tetrathallium mercury hexaiodide (P4/mnc) by r2SCAN+rVV10 => vib. free energy (50 K) 6 meV/atom, vib. free energy (100 K) -9 meV/atom, vib. free energy (200 K) -56 meV/atom, vib. free energy (298 K) -114 meV/atom, vib. free energy (600 K) -339 meV/atom, vib. free energy (1000 K) -697 meV/atom
Pb(N3)Cl (P2_1/m) by r²SCAN => vib. free energy (50 K) 76 meV/atom, vib. free energy (100 K) 72 meV/atom, vib. free energy (200 K) 53 meV/atom, vib. free energy (298 K) 26 meV/atom, vib. free energy (600 K) -94 meV/atom, vib. free energy (1000 K) -305 meV/atom
ErV2Al20 (Fd-3m) by r²SCAN => vib. free energy (50 K) 45 meV/atom, vib. free energy (100 K) 43 meV/atom, vib. free energy (200 K) 31 meV/atom, vib. free energy (298 K) 10 meV/atom, vib. free energy (600 K) -96 meV/atom, vib. free energy (1000 K) -295 meV/atom
Zn4Ta2O9 (P-3c1) by r²SCAN => vib. free energy (50 K) 62 meV/atom, vib. free energy (100 K) 60 meV/atom, vib. free energy (200 K) 49 meV/atom, vib. free energy (298 K) 31 meV/atom, vib. free energy (600 K) -63 meV/atom, vib. free energy (1000 K) -242 meV/atom
rutile-type vanadium(II) fluoride by r2SCAN+U => vib. free energy (50 K) 54 meV/atom, vib. free energy (100 K) 52 meV/atom, vib. free energy (200 K) 42 meV/atom, vib. free energy (298 K) 23 meV/atom, vib. free energy (600 K) -74 meV/atom, vib. free energy (1000 K) -259 meV/atom
Sr2MnTiO6 (Fm-3m) by r2SCAN+U => vib. free energy (50 K) 62 meV/atom, vib. free energy (100 K) 61 meV/atom, vib. free energy (200 K) 52 meV/atom, vib. free energy (298 K) 35 meV/atom, vib. free energy (600 K) -53 meV/atom, vib. free energy (1000 K) -226 meV/atom
La3Sn7 (Cmmm) by r²SCAN => vib. free energy (50 K) 16 meV/atom, vib. free energy (100 K) 7 meV/atom, vib. free energy (200 K) -24 meV/atom, vib. free energy (298 K) -68 meV/atom, vib. free energy (600 K) -246 meV/atom, vib. free energy (1000 K) -543 meV/atom
CrB-type niobium monoboride by r²SCAN => vib. free energy (50 K) 74 meV/atom, vib. free energy (100 K) 73 meV/atom, vib. free energy (200 K) 67 meV/atom, vib. free energy (298 K) 55 meV/atom, vib. free energy (600 K) -18 meV/atom, vib. free energy (1000 K) -170 meV/atom
Sr2Pd3O8 (C2/m) by r²SCAN => vib. free energy (50 K) 66 meV/atom, vib. free energy (100 K) 65 meV/atom, vib. free energy (200 K) 56 meV/atom, vib. free energy (298 K) 40 meV/atom, vib. free energy (600 K) -45 meV/atom, vib. free energy (1000 K) -214 meV/atom
Li14P2O3N6 (P-3) by r²SCAN => vib. free energy (50 K) 89 meV/atom, vib. free energy (100 K) 89 meV/atom, vib. free energy (200 K) 85 meV/atom, vib. free energy (298 K) 76 meV/atom, vib. free energy (600 K) 16 meV/atom, vib. free energy (1000 K) -115 meV/atom
Cs3AuSi4 (Pmmn) by r²SCAN => vib. free energy (50 K) 27 meV/atom, vib. free energy (100 K) 18 meV/atom, vib. free energy (200 K) -11 meV/atom, vib. free energy (298 K) -50 meV/atom, vib. free energy (600 K) -214 meV/atom, vib. free energy (1000 K) -490 meV/atom
BaAl2Se4 (Cccm) by r2SCAN+rVV10 => vib. free energy (50 K) 33 meV/atom, vib. free energy (100 K) 28 meV/atom, vib. free energy (200 K) 7 meV/atom, vib. free energy (298 K) -25 meV/atom, vib. free energy (600 K) -164 meV/atom, vib. free energy (1000 K) -407 meV/atom